Computed values

Sc4AgNi2Zn (space group R-3m) by r²SCAN => lattice parameter along the a axis 4.609 Å, c 22.68 Å, calculated density 5.617 g/cm³, avg. NN distance r<sub>NN</sub> 2.775 Å